{"compound": "Pd5In8", "space_group": "Pm-3m", "method": "DFT-r2SCAN", "net magnetic moment μ [μB/atom]": 0.00}
{"compound": "YOs2B2", "space_group": "I4/mmm", "method": "DFT-r2SCAN", "net magnetic moment μ [μB/atom]": 0.00}
{"compound": "Mg3Sc10N12", "space_group": "R3", "method": "DFT-r2SCAN", "net magnetic moment μ [μB/atom]": 0.00}
{"compound": "Ca2IrGe3", "space_group": "P6/mmm", "method": "DFT-PBEsol", "net magnetic moment μ [μB/atom]": 0.00}
{"compound": "CaCd(AsO4)(OH)", "space_group": "C2/c", "method": "DFT-r2SCAN", "net magnetic moment μ [μB/atom]": 0.00}
{"compound": "Lu2NiGe6", "space_group": "C2/m", "method": "BEEF-vdW", "net magnetic moment μ [μB/atom]": 0.00}
{"compound": "Cs12O3Te2", "space_group": "P2_1/m", "method": "r2SCAN+rVV10", "net magnetic moment μ [μB/atom]": 0.00}
{"compound": "Fr6AlSb3", "space_group": "P21/m", "method": "r2SCAN+rVV10", "net magnetic moment μ [μB/atom]": 0.00}
{"compound": "CaPb2Bi2", "space_group": "R-3m", "method": "DFT-PBEsol", "net magnetic moment μ [μB/atom]": 0.00}
{"compound": "Ti2Ta3Au2", "space_group": "I4/mmm", "method": "DFT-r2SCAN", "net magnetic moment μ [μB/atom]": 0.00}
{"compound": "Co2NiN", "space_group": "C222_1", "method": "DFT-r2SCAN", "net magnetic moment μ [μB/atom]": 0.00}
{"compound": "PbZn2(PO4)2", "space_group": "P2_1/c", "method": "DFT-r2SCAN", "net magnetic moment μ [μB/atom]": 0.00}